DFT results

## hexagonal NbN (space group P-6m2, hexagonal), Sb impurity, element-rich limits at μ$_{i}$ = μ$_{i}$(pure element) or where a vacancy formation energy reaches zero, other compounds neglected
PBEsol on r2SCAN geometries results
remark: the same calculation in r2SCAN missed its lab check; this route is in doubt
equilibrium activation energy for diffusion by the N vacancy mechanism, relative to its most stable site (Nb-rich limit): 7.56 eV
equilibrium activation energy for diffusion by the N vacancy mechanism, relative to its most stable site (N-rich limit): 15.54 eV